1. AgTiGe (I4/mmm, #139): PET-OMat-S (machine-learned potential) (remark: without LO-TO splitting) highest zone-center phonon 264 cm⁻¹
2. WAsBr, 2D form, +2% biaxial strain in its plane: DFT-r2SCAN (remark: without LO-TO splitting) highest zone-center phonon 271 cm⁻¹
3. ReSrH₉ (P6₃/mmc, #194): DFT-PBE (remark: without LO-TO splitting) highest zone-center phonon 2096 cm⁻¹
4. MgCdCu2O4 (Pm): PET-OMat-S (machine-learned potential) (remark: without LO-TO splitting) highest zone-center phonon 517 cm⁻¹